Formula & Method & Result \\
\hline
SrPd$_5$(0001)/ThTe(111) interface & r2SCAN+rVV10 & separation work 4.62 J/m^2; d$_{min}$ (film–substrate) 2.88 angstrom; ΔΦ (SrPd$_5$ relative to ThTe) 2.27 eV \\
YN(100)/Bi$_2$Se$_3$(0001) junction & r2SCAN+rVV10 with HSE06 band edges & E$_v$(YN) - E$_v$(Bi$_2$Se$_3$) 0.63 eV \\